{"compound": "Si2.625Fe0.375N4", "space_group": "P63/m", "system": "random alloy", "method": "DFT-r2SCAN", "mean magnitude of m_s(Fe) inside atomic spheres [μ_B]": 2.82}
{"compound": "Ti5SeTe3", "space_group": "I4/m, no. 87", "system": "random mixed crystal", "method": "DFT-r2SCAN", "mean magnitude of m_s(Ti) inside atomic spheres [μ_B]": 0.96}
{"compound": "Ni0.5Fe0.5Al", "space_group": "Pm-3m, no. 221", "system": "random mixed crystal", "method": "DFT-r2SCAN", "mean magnitude of m_s(Fe) inside atomic spheres [μ_B]": 1.91}
{"compound": "MnPd0.5Ni0.5", "space_group": "P4/mmm, no. 123", "system": "random mixed crystal", "method": "DFT-r2SCAN", "mean magnitude of m_s(Mn) inside atomic spheres [μ_B]": 3.87}
{"compound": "BaCaCuO3", "space_group": "Immm", "system": "random alloy", "method": "DFT-r2SCAN", "mean magnitude of m_s(Cu) inside atomic spheres [μ_B]": 0.44}
{"compound": "CaFe0.75Mg0.25Si2O6", "space_group": "C2/c", "system": "random alloy", "method": "r²SCAN+U", "mean magnitude of m_s(Fe) inside atomic spheres [μ_B]": 3.45}
{"compound": "BaCr0.5Co0.5P2O7", "space_group": "P-1", "system": "random alloy", "method": "r²SCAN+U", "mean magnitude of m_s(Co) inside atomic spheres [μ_B]": 2.60, "mean magnitude of m_s(Cr) inside atomic spheres [μ_B]": 3.12}
{"compound": "GdTi0.375Al0.625O3", "space_group": "Pnma", "system": "random alloy", "method": "r²SCAN+U", "mean magnitude of m_s(Gd) inside atomic spheres [μ_B]": 6.85, "mean magnitude of m_s(Ti) inside atomic spheres [μ_B]": 0.64}
{"compound": "Ta2V0.083Ni0.917O6", "space_group": "P4_2/mnm, no. 136", "system": "random mixed crystal", "method": "r²SCAN+U", "mean magnitude of m_s(Ni) inside atomic spheres [μ_B]": 1.71, "mean magnitude of m_s(V) inside atomic spheres [μ_B]": 2.12}
{"compound": "Ta2V0.5Co0.5O6", "space_group": "P42/mnm", "system": "random alloy", "method": "r²SCAN+U", "mean magnitude of m_s(Co) inside atomic spheres [μ_B]": 2.63, "mean magnitude of m_s(V) inside atomic spheres [μ_B]": 2.14}
{"compound": "Co0.746Al0.254", "space_group": "Fm-3m, no. 225", "system": "random mixed crystal", "method": "DFT-r2SCAN", "mean magnitude of m_s(Co) inside atomic spheres [μ_B]": 1.71}
{"compound": "V0.625Ti0.375O2", "space_group": "Pmma, no. 51", "system": "random mixed crystal", "method": "r²SCAN+U", "remark": "The cell didn't keep the structure that is given, since the atoms of one kind of site moved 0.15 Å together, so its values are those of a distorted form", "mean magnitude of m_s(V) inside atomic spheres [μ_B]": 0.81}